{"compound": "ordered W0.625Mo0.375", "space_group": "P2, #3", "system": "at a pressure of 16 GPa", "method": "WC", "average DOS within approximately ±0.2 eV of the Fermi level [states/eV per atom]": 0.497}
{"compound": "B20 manganese monosilicide", "system": "[111] axis strained uniaxially by +0.8%", "measured": "unstrained MnSi (B20, P213): ordered moment 0.4 μB (for Mn, approximate, low-temperature helical phase)", "method": "DFT (PBE)", "average DOS within approximately ±0.2 eV of the Fermi level [states/eV per atom]": 0.652, "electron spin polarization in an energy window around E_F [%]": -37.60, "largest local magnetic moment (spin contribution) [μ_B]": 0.935}